{"compound": "cryolite-type K3YF6", "space_group": "P2_1/c", "method": "r2SCAN meta-GGA", "average volume of potassium atoms by Bader partitioning [Å³]": 20.0, "average volume of yttrium atoms by Bader partitioning [Å³]": 12.3, "average volume of fluorine atoms by Bader partitioning [Å³]": 18.5}
{"compound": "Ag6InGa12", "space_group": "R-3m", "method": "r2SCAN meta-GGA", "average volume of silver atoms by Bader partitioning [Å³]": 19.5, "average volume of indium atoms by Bader partitioning [Å³]": 25.1, "average volume of gallium atoms by Bader partitioning [Å³]": 18.0}
{"compound": "Ta5Rh4Pd", "space_group": "P4/mmm", "method": "r2SCAN meta-GGA", "ε2^inter(0.5 eV)": 68, "ε2^inter(0.75 eV)": 33, "ε2^inter(1 eV)": 26, "ε2^inter(1.25 eV)": 22, "ε2^inter(1.5 eV)": 22, "ε2^inter(2 eV)": 24}
{"compound": "La2Co2Ge2N", "space_group": "C2/m", "method": "r2SCAN meta-GGA", "magnetization [T]": 0.22, "spin polarization at EF [%]": 19}
{"compound": "LaCoNiH6", "space_group": "P-6m2", "method": "r2SCAN meta-GGA", "magnetic moment per atom [μ_B/atom]": 0.14}
{"compound": "KV(SO4)2", "space_group": "C2/m", "method": "r2SCAN+U", "largest sphere-integrated spin magnetic moment [Bohr magnetons]": 1.57}
{"compound": "Ti3Ni4Bi4", "space_group": "I-42m", "method": "r2SCAN meta-GGA", "mean net atomic charge of Ti from Bader analysis [e]": 1.36, "mean net atomic charge of Ni from Bader analysis [e]": -0.74, "mean net atomic charge of Bi from Bader analysis [e]": -0.28}
{"compound": "Cs2PaUO6", "space_group": "Fm-3m", "method": "r2SCAN meta-GGA", "nearest-neighbour bond length d(U–O) [Å]": 2.19, "nearest-neighbour bond length d(Pa–O) [Å]": 2.21, "nearest-neighbour bond length d(Cs–O) [Å]": 3.12}
{"compound": "Ti2Ni21B6", "space_group": "Fm-3m", "method": "r2SCAN meta-GGA", "magnetic moment per atom [μ_B/atom]": 0.02}
{"compound": "LaMnGe2", "space_group": "P2_1/m", "method": "r2SCAN meta-GGA", "unscreened plasma frequency [eV]": 2.30, "Fermi velocity vF (rms) [×10⁵ m/s]": 2.83, "product of resistivity and mean free path [×10⁻¹⁶ Ω m²]": 29.9, "minimum unscreened plasma frequency [eV]": 2.01, "ωp,max [eV]": 2.66, "product of bulk resistivity and mean free path (ρ0λ) along the optimal axis [×10⁻¹⁶ Ω m²]": 23.5}
{"compound": "K2CuMgCl5", "space_group": "Cmc2_1", "method": "r2SCAN+rVV10 shifted to the HSE06 gap", "refractive index along the a axis at 589 nm": 1.72, "index of refraction along b at a wavelength of 589 nm": 1.69, "refractive index for 589 nm light polarised parallel to the c-axis": 1.70}
{"compound": "LaNiNpO6", "space_group": "P-31c", "method": "r2SCAN+U", "abs(CQ) for Ni [MHz]": 2.23, "highest ν_NQR(Ni) [MHz]": 1.11, "Vzz(O) [×10²¹ V/m²]": -3.13, "EFG asymmetry parameter η at the O site": 0.90, "abs(CQ) for O [MHz]": 1.94, "highest ν_NQR(O) [MHz]": 0.521}
{"compound": "Ag4ZnGa2", "space_group": "Immm", "method": "r2SCAN meta-GGA", "unscreened Drude plasma energy [eV]": 7.04, "smallest principal value of unscreened ħω_p [eV]": 6.84, "first (lowest) plasmon energy [eV]": 10.23, "negative of the ratio of the real to the imaginary part of the permittivity at 633 nm": 1.3, "αs (opaque sample) [%]": 21, "T_lum (film thickness 10 nm) [%]": 23}
{"compound": "Y6Pt13Al4", "space_group": "Im-3m", "method": "r2SCAN meta-GGA", "unscreened Drude plasma energy [eV]": 2.83, "first (lowest) plasmon energy [eV]": 12.59, "negative of the ratio of the real to the imaginary part of the permittivity at 633 nm": 0.22, "αs (opaque sample) [%]": 44, "T_lum (film thickness 10 nm) [%]": 31, "⟨ε2^inter⟩ (800–2500 nm)": 39}
{"compound": "Tl2AgMnCl6", "space_group": "I4/m", "method": "r2SCAN+U+rVV10", "Vzz(Tl) [×10²¹ V/m²]": -3.22, "EFG asymmetry parameter η at the Tl site": 0.01}
{"compound": "TiCu5", "space_group": "Cmmm", "method": "r2SCAN meta-GGA", "spectral position of the reflectivity minimum [nm]": 700, "reflectance at the dip [%]": 47}